DFT results

[r2SCAN] C4 Cl3 Hf6 Pt1(001) (C2/m): work function = 3.8 eV